Computed values

| compound | symmetry | theory | remark | top zone-centre optical mode [cm-1] |
|---|---|---|---|---|
| TaCr2Mn | F-43m, #216 | HSE06 | without LO-TO splitting | 311 |
| Mg7Ga | Fm-3m, #225 | SOGGA | without LO-TO splitting | 284 |